Simulation summary

| crystal | system | functional | remark | O 1s XPS binding energy shift (initial-state approximation) referenced to the mean of all O sites in the defect-free film [eV] | O 1s BE shift (initial state only, same atom, defective minus pristine) [eV] |
|---|---|---|---|---|---|
| amorphous 1:4:1 indium-gallium-zinc oxide | O atom (bonded to 3 Ga; 3.15 Å from the defect) at interstitial H (charge -1; as a hydroxyl; nearest metals Ga at 2.4 Å, Zn at 2.5 Å, Ga at 2.8 Å, In at 2.8 Å and Zn at 3.0 Å) | r2SCAN meta-GGA | not checked against measurements; a learned potential made the glass; metals trap two of the electrons, and in HSE06 such forms are almost never as stable as charge +1; without the cell's charged background, about 0.2 eV higher per unit of positive charge; with the core hole its sign may differ | 0.24 | 0.11 |